We ran r2SCAN meta-GGA on LiNbO3-type MgSnO3 and found that its electronic permittivity is 3.74, its lowest optical vibration at Γ is 195 cm⁻¹ and its highest vibration at Γ, with the longitudinal shift is 728 cm⁻¹.
We ran HSE06 hybrid DFT on ZrMoO5 in C2/c and found that its electronic permittivity is 3.34, its lowest optical vibration at Γ is 45 cm⁻¹ and its highest vibration at Γ, with the longitudinal shift is 1008 cm⁻¹.
We ran HSE06, on the structure from r²SCAN+U on La3SmFe4O12 in Pm and found that its electronic permittivity is 5.19.
As measured, ZrSiO4 (I41/amd) has an electronic permittivity of 3.84 (zircon, at optical frequencies, approximate). We ran r2SCAN meta-GGA on zircon (ZrSiO4) and found that its electronic permittivity is 3.88, its lowest optical vibration at Γ is 138 cm⁻¹ and its highest vibration at Γ, with the longitudinal shift is 1100 cm⁻¹.
When GaOF in P4_12_12 is calculated with HSE06 hybrid DFT, the electronic permittivity is 2.76, the lowest optical vibration at Γ is 87 cm⁻¹ and the highest vibration at Γ, with the longitudinal shift is 819 cm⁻¹.
We ran HSE06 hybrid DFT on Bi3ScO6 in R-3 and found that its electronic permittivity is 4.93, its lowest optical vibration at Γ is 48 cm⁻¹ and its highest vibration at Γ, with the longitudinal shift is 648 cm⁻¹.
When AsO2 in Pnma is calculated with r2SCAN meta-GGA, the electronic permittivity is 3.75.